Simulation summary

r2SCAN+rVV10 predicts that Rb2Sc2NpTe6 (C2/m) has an unsigned on-site spin magnetic moment (Np, w/ SOC) of 3.11 μB. r2SCAN+U+rVV10 predicts that RbPbMnCl5 (C2/c, monoclinic) has an unsigned on-site spin magnetic moment (Mn, w/ SOC) of 4.34 μB. r2SCAN predicts that CaGa2S4 (Fddd) has a band gap E_g neglecting spin-orbit coupling (r2SCAN) of 3.22 eV. In the lab, it shows a band gap of 4.2 eV (orthorhombic). r2SCAN predicts that Gd2Pt (Pnma, orthorhombic) has an average QTAIM atomic volume of Gd of 20.4 Å3 and an average QTAIM atomic volume of Pt of 36.3 Å3.